A Bᵢ⁰ center in hcp Cu (36-atom cell) was studied in r2SCAN, where its density of states within about 0.4 eV of the Fermi level equals 0.303 states/eV per atom.
Within r2SCAN, a V_Cd⁰ center in cubic CdF₃Rb in No. 221 (40-atom cell) (remark: doubtful) is found to have a net spin moment of the cell of 2 μB.